Q: What does TASK on r2SCAN geometries give for β-Ga2O3 (C2/m) with S on 1.11% of the O sites (6.3×10²⁰ cm⁻³) (periodic array of neutral dopants, site beside 3 Ga (1 of them tetrahedral), at the undoped r2SCAN lattice, no spin-orbit coupling) (remark: not checked against measurements)?
A: The host-band free-carrier density normalised to the dopant density is 0.00.

Q: What does LAK on r2SCAN geometries give for heavily bismuth-doped β-Ga₂O₃ (C2/m) with dopants occupying 4.17% of the gallium sites (1.6×10²¹ atoms/cm³) (neutral dopant in a periodic supercell, site coordinated by 6 O, undoped r2SCAN lattice parameters, Cs site symmetry, without SOC) (remark: not checked against measurements; one dopant per cell can't show mixed charge states)?
A: The host-band free-carrier density normalised to the dopant density is 0.00.

Q: What does LAK on r2SCAN geometries give for heavily doped InSb (F-43m) with 3.12% substitution of In by B ([B] = 4.5×10²⁰ cm⁻³) (periodically arranged neutral impurities, cell dimensions from r2SCAN+rVV10 for the undoped crystal, no spin-orbit interaction) (remark: not checked against measurements)?
A: The host-band free-carrier density normalised to the dopant density is 0.00.

Task: estimate the LAK on r2SCAN+rVV10 geometries result for 2H-MoSe₂:Si (P63/mmc, [Si] = 6.7×10²⁰ cm⁻³, 2.08% of Se sites) (layered bulk, neutral dopants in a periodic supercell, undoped r2SCAN+rVV10 lattice parameters, without SOC) (remark: not checked against measurements; one dopant per cell can't show mixed charge states).
Answer: host-band free-carrier density normalised to the dopant density 0.00

Task: estimate the r2SCAN result for rutile GeO₂ (P42/mnm) with Sn at 4.17% of the Ge positions and a dopant density of 1.5 × 10²¹ /cm³ (neutral dopants in a periodic supercell, undoped r2SCAN lattice parameters, without SOC) (remark: not checked against measurements).
Answer: host-band free-carrier density normalised to the dopant density 0.00

Task: estimate the LAK on r2SCAN geometries result for the 4H polytype of SiC (P6₃mc) in which thallium occupies 1.56% of the silicon sites (7.6×10²⁰ dopants per cm³) (ordered neutral h-site dopants, 4 C neighbors, undoped-host lattice (r2SCAN), site sym. 3m, w/o SOC) (remark: not checked against measurements; another form is close in energy, and other methods may prefer it; one dopant per cell can't show mixed charge states).
Answer: host-band free-carrier density normalised to the dopant density 0.00

Q: What does r2SCAN give for Sb_Ga-substituted α-Ga₂O₃ (R-3c) at an Sb fraction of 1.56% on the Ga site, 6.5×10²⁰ cm⁻³ (neutral dopants in a periodic supercell, undoped r2SCAN lattice parameters, without SOC) (remark: not checked against measurements; one dopant per cell can't show mixed charge states)?
A: The host-band free-carrier density normalised to the dopant density is 0.00.

Task: estimate the r2SCAN result for In2O3 (Ia-3) with La on 1.56% of the In sites (4.8×10²⁰ cm⁻³) (periodic array of neutral dopants, site beside 6 O, at the undoped r2SCAN lattice, site symmetry 2, no spin-orbit coupling) (remark: not checked against measurements; another form is close in energy, and other methods may prefer it).
Answer: host-band free-carrier density normalised to the dopant density 0.00

Q: What does TASK on r2SCAN geometries give for MgZnO₂ (Pmc21) with Hf replacing 12.5% of the Zn atoms, i.e. 2.6×10²¹ Hf atoms per cm³ (ordered-alloy model without spin-orbit coupling, periodic arrangement of neutral dopant atoms, undoped bulk r2SCAN cell dimensions) (remark: not checked against measurements; the host is distorted throughout the cell; one dopant per cell can't show mixed charge states)?
A: The host-band free-carrier density normalised to the dopant density is 0.00.

Task: estimate the HSE06 on r2SCAN geometries result for heavily doped InSb (F-43m) with 6.25% substitution of Sb by Bi ([Bi] = 9.0×10²⁰ cm⁻³) (periodically arranged neutral impurities, cell dimensions from r2SCAN+rVV10 for the undoped crystal, no spin-orbit interaction) (remark: not checked against measurements).
Answer: host-band free-carrier density normalised to the dopant density 0.00, calculated EC − EV of the undoped host 0.315 eV and calculated minimum filled-to-empty band gap E_gap of the doped material across the Brillouin-zone sampling points 0.231 eV

Task: estimate the TASK on r2SCAN+rVV10 geometries result for 2H-WSe2 (P63/mmc) with S on 2.08% of the Se sites (6.7×10²⁰ cm⁻³) (bulk layered crystal, periodic array of neutral dopants, at the undoped r2SCAN+rVV10 lattice, no spin-orbit coupling) (remark: not checked against measurements).
Answer: host-band free-carrier density normalised to the dopant density 0.00